| formula | space group | functional | valence spin splitting [meV] | valence spin splitting coefficient α [eV Å] | conduction spin splitting [meV] | conduction spin splitting coefficient α [eV Å] |
|---|---|---|---|---|---|---|
| Tl4Bi2S5 | Pnma | r²SCAN with spin–orbit coupling | 0.00 | 0.00 | 0.00 | 0.00 |
| ordered Hf0.5Zr0.5O2 | P4/nbm | r²SCAN with spin–orbit coupling | 0.00 | 0.00 | 0.00 | 0.00 |